Simulation summary

formula, space group, theory, result
ZrAs, Fm-3m, DFT-PBEsol, ωln 13.2 meV; London magnetic penetration depth of the defect-free crystal 43 nm; ξ0 (clean limit) 104 nm; spread of SC gap Δ(k) over the FS 71 %; electron–phonon coupling constant times mean square phonon energy 192 meV²; depairing critical current density in the clean limit 51 MA/cm²
AgCdLi2, Fm-3m, DFT (r2SCAN), ωln 8.1 meV; clean-limit London penetration depth (r2SCAN) 30 nm; ξ_clean (r²SCAN) 1150 nm; electron–phonon coupling constant times mean square phonon energy in r2SCAN 178 meV²
Mo3Tc, Fm-3m, DFT-PBEsol, ωln 18.0 meV; London magnetic penetration depth of the defect-free crystal 38 nm; ξ0 (clean limit) 14 nm; spread of SC gap Δ(k) over the FS 30 %; electron–phonon coupling constant times mean square phonon energy 498 meV²
L12 La3In, Pm-3m, DFT-PBEsol, ωln 6.5 meV; London magnetic penetration depth of the defect-free crystal 80 nm; ξ0 (clean limit) 12 nm; spread of SC gap Δ(k) over the FS 23 %; electron–phonon coupling constant times mean square phonon energy 103 meV²